Calculations on UCoSn₅ (space group P4/mmm, #123) with DFT (PBEsol) yield an energy of formation of -0.07 eV/atom.

With DFT-LDA, we obtain for SnPb4SeTe4 (space group I4/mmm) (remark: doubtful: it includes the strain energy of another functional's geometry) an energy of formation of -0.37 eV/atom.

With DFT (PBEsol), we obtain for Zn₃Mg₃Se₅Te (space group C2/m, #12) an energy of formation of -0.76 eV/atom.

With DFT (PBEsol), we obtain for In₃Ga₃AsP₅ (space group Pm, #6) an energy of formation of -0.21 eV/atom.